Crystal; Symmetry; Theory; Result
orthorhombic CaIrIn3Ga; Pmma; r2SCAN meta-GGA; "PDOS(EF) of calcium 3d orbitals per eV per atom of Ca 0.17; PDOS(EF) of iridium 5d orbitals per eV per atom of Ir 0.18; PDOS(EF) of indium 5s orbitals per eV per atom of In 0.027; PDOS(EF) of indium 5p orbitals per eV per atom of In 0.15; PDOS(EF) of gallium 4s orbitals per eV per atom of Ga 0.022; PDOS(EF) of gallium 4p orbitals per eV per atom of Ga 0.20"
ScCu5Al2; P4/mmm; r2SCAN meta-GGA; "interband ε2 at 0.5 eV 64; interband ε2 at 0.75 eV 47; interband ε2 at 1 eV 44; interband ε2 at 1.25 eV 38; interband ε2 at 1.5 eV 26; interband ε2 at 2 eV 12"